Computed values

## rhombohedral Zn<sub>7</sub>Se<sub>6</sub>Te (R3m)
WC results
orientationally averaged effective hole mass (harmonic average): 0.282 m_0

## Li3Hg2In3Se8 (P-4)
TASK results
orientationally averaged effective hole mass (harmonic average): 0.548 m_0